Computed values

With r²SCAN, we obtain for ordered In0.125Al0.875As (#216) a lattice thermal conductivity along the most conductive direction at 300 K (BTE, r2SCAN) of 35.90 W m⁻¹ K⁻¹. With r²SCAN, we obtain for Cu2CdSiSe3S (#8) a lattice thermal conductivity along the most conductive direction at 300 K (BTE, r2SCAN) of 3.47 W m⁻¹ K⁻¹. Calculations on Bi3ScS6 (#148) with r2SCAN+rVV10 yield a lattice thermal conductivity along the most conductive direction at 300 K (BTE, r2SCAN) of 1.42 W m⁻¹ K⁻¹. Calculations on chalcopyrite magnesium germanium arsenide with r2SCAN+rVV10 yield a lattice thermal conductivity along the most conductive direction at 300 K (BTE, r2SCAN) of 15.96 W m⁻¹ K⁻¹ and a relative increase in κ_ph at T = 300 K with all elements monoisotopic (r²SCAN including dispersion forces) of 2.16 %. Calculations on chalcopyrite BeSiAs2 (I-42d) with r2SCAN+rVV10 yield a lattice thermal conductivity along the most conductive direction at 300 K (BTE, r2SCAN) of 128.89 W m⁻¹ K⁻¹ and a relative increase in κ_ph at T = 300 K with all elements monoisotopic (r²SCAN including dispersion forces) of 0.94 %. With r²SCAN, we obtain for MgCd2S3 (#36) a lattice thermal conductivity along the most conductive direction at 300 K (BTE, r2SCAN) of 7.57 W m⁻¹ K⁻¹. Calculations on CdSb4O9 (#13) with r²SCAN yield a lattice thermal conductivity along the most conductive direction at 300 K (BTE, r2SCAN) of 3.70 W m⁻¹ K⁻¹. Calculations on CsErCdTe3 (#63) with r2SCAN+rVV10 yield a lattice thermal conductivity along the most conductive direction at 300 K (BTE, r2SCAN) of 1.64 W m⁻¹ K⁻¹.